Ba<sub>2</sub>LuBO<sub>2</sub>N<sub>2</sub> (space group P4/mmm) by DFT (r2SCAN) → density 6.24 g/cm³, energy above competing phases 6 meV/atom, cohesive energy 5.97 eV/atom
Sc<sub>3</sub>Zr<sub>6</sub>Hg<sub>4</sub>B<sub>16</sub> (space group P3m1) by DFT (r2SCAN) → density 7.57 g/cm³, energy above competing phases 19 meV/atom, cohesive energy 5.95 eV/atom, states at Fermi level 0.21 per eV per atom
ordered Mg<sub>0.5</sub>Zn<sub>0.5</sub>O (space group I4<sub>1</sub>/amd) by DFT (r2SCAN) → density 5.32 g/cm³, energy above competing phases 46 meV/atom, cohesive energy 4.47 eV/atom
Sr<sub>3</sub>Bi<sub>8</sub>ZnO<sub>24</sub> (space group P-31m) by r2SCAN+rVV10 → density 7.36 g/cm³, cohesive energy 4.09 eV/atom
K<sub>2</sub>Zn<sub>3</sub>H<sub>8</sub> (space group P2<sub>1</sub>/c) by DFT (r2SCAN) → density 2.37 g/cm³, energy above competing phases 14 meV/atom, cohesive energy 2.08 eV/atom
Lu<sub>2</sub>Cr<sub>3</sub>O<sub>12</sub> (space group Fddd) by DFT (r2SCAN) → density 5.11 g/cm³, energy above competing phases 15 meV/atom, cohesive energy 5.57 eV/atom
LiAlGeSiN4 (space group Pc) by DFT (r2SCAN) → density 3.86 g/cm³, cohesive energy 5.18 eV/atom
AcAlF<sub>6</sub> (space group R-3) by DFT (r2SCAN) → density 6.31 g/cm³, energy above competing phases -1 meV/atom, cohesive energy 5.77 eV/atom
Ca<sub>4</sub>GeSeS<sub>4</sub> (space group C2/m) by r2SCAN+rVV10 → density 3.21 g/cm³, energy above competing phases 26 meV/atom, cohesive energy 4.80 eV/atom
Ba<sub>4</sub>RuO<sub>6</sub> (space group I4/mmm) by DFT (r2SCAN) → density 6.43 g/cm³, energy above competing phases 0 meV/atom, cohesive energy 5.33 eV/atom, states at Fermi level 0.15 per eV per atom
α-cristobalite SiO2 (space group P41212) by r2SCAN+rVV10 → density 2.47 g/cm³, energy above competing phases 16 meV/atom, cohesive energy 6.54 eV/atom; vs expt.: density 2.3 g/cm³ (low cristobalite, 296 K), cohesive energy 6.4 eV per atom (α-cristobalite)
cadmium silicon arsenide (space group P-4m2) by r2SCAN+rVV10 → density 5.08 g/cm³, energy above competing phases 98 meV/atom, cohesive energy 3.16 eV/atom; vs expt.: CdSiAs2 (chalcopyrite, I-42d): density 5.12 g/cm³ (from lattice constants)